DFT results

tetragonal Ti5Ge2Sb in I4/mcm, #140, Ti_i⁰ center, 32 atoms per supercell, pure elements as reference | PET-OMAD-S (machine-learned potential) | E_f 3.20 eV
orthorhombic tantalum titanium carbide Ta2TiC3 in Pmmm, #47, N_C center (site 2 of 4), with 16.7% nitrogen | DFT (r2SCAN) | electronic density of states near the Fermi level (within about 0.4 eV) 0.319 states/eV per atom
K2HF in P4/mmm, Sr substituting for K (next to 4 F and 2 H), 1 in 16 | hybrid DFT (HSE06) (remark: doubtful: it includes the strain energy of another functional's geometry) | substitution energy E_sub 1.09 eV
rhombohedral SrNiCu2Ga4 intermetallic in R-3m, #166, Co_Ni center, 1/4 substitution | SG4 | electronic density of states near the Fermi level (within about 0.4 eV) 0.390 states/eV per atom
trigonal Sn3Ge4C in P3m1, #156, Va_Ge⁰ center (site 3 of 4), 32-atom simulation cell | DFT (r2SCAN) (remark: doubtful: a label or description may not fit the structure that was computed) | average displacement of first-nearest-neighbor atoms away from the defect site 0.250 Å
rhombohedral hafnium titanium carbide Hf6TiC7 in R-3m, #166, Va_Hf⁰ center (site 3 of 3), 42-atom simulation cell | DFT (PBEsol) (remark: doubtful: it relaxed to a cell whose proportions differ from the given one's by over 8%) | electronic density of states near the Fermi level (within about 0.4 eV) 0.277 states/eV per atom
tetragonal SrMgAl3 intermetallic in I-4m2, #119, Mg_i⁰ center, 45-atom simulation cell | SCAN | electronic density of states near the Fermi level (within about 0.4 eV) 0.285 states/eV per atom
monoclinic MgHg2STe2 in Cm, #8, Hg_Mg⁰ center, 36 atoms per supercell, pure elements as reference | WC (remark: doubtful: it includes the strain energy of another functional's geometry) | E_f 1.69 eV
tetragonal PrZnSbO (100) in P4/nmm, #129, slab thickness = 8.2 Å | DFT (PBEsol) | net spin moment 0.53 μB/atom
tetragonal CoNi3 intermetallic in P4/mmm, #123 | DFT-LDA | calculated band gap 0.00 eV
monoclinic nickel metasilicate (NiSiO3) in C2/c, #15, (001) slab, slab thickness = 4.9 Å | PBEsol+SOC (remark: doubtful: it includes the strain energy of another functional's geometry) | surface energy per unit area 1.17 J/m^2
MgPdCuO4 in Imma, neutral Mg-on-Pd antisite, 28-atom cell, from the pure elements | MS-PBEl (remark: doubtful: it includes the strain energy of another functional's geometry) | E_f -3.79 eV